Calculated properties

compound, symmetry, system, theory, result
CaSnO3, R-3, "Fe substituting for Sn, 1 in 8", DD-r2SCANH, calculated HOMO-LUMO energy gap ΔEHL 0.000 eV; total spin magnetic moment of the cell 4 Bohr magnetons; maximum site-projected spin moment 3.919 Bohr magnetons
SrCaPt intermetallic, F4̄3m, "neutral Ca-on-Sr antisite (Ca(Sr)), 48-atom simulation cell", DFT-r2SCAN, calculated HOMO-LUMO energy gap ΔEHL 0.000 eV
Ge₃Si₂C₃, Fmm2, -, DFT-PBEsol, calculated HOMO-LUMO energy gap ΔEHL 0.129 eV
scheelite-type ZrGeO₄, -, "Ge-site vanadium, substitution level 1/8", DFT-HSE06, calculated HOMO-LUMO energy gap ΔEHL 2.940 eV; total spin magnetic moment of the cell 1 Bohr magnetons; maximum site-projected spin moment 0.810 Bohr magnetons